Computed values

* nickeline (NiAs) (P63/mmc), (11-20) surface, 3.6 Å film: LDA (remark: doubtful: it includes the strain energy of another functional's geometry) surface energy σ 0.92 J/m2
* Co3IrRu (No. 107): MACE-MPA-0 (machine-learned potential) mean atomic volume 12.4 Å³ per atom
* B31 NiSi(001), slab thickness = 11.2 Å: PBE nearest-neighbor distance averaged over all atoms 2.282 Å, extent of the slab's atomic coordinates along the surface normal 9.788 Å, shortest interatomic distance 2.255 Å
* Ru2IrNi2Al5 (P4mm): PET-OMat-S (machine-learned potential) E_form -0.72 eV/atom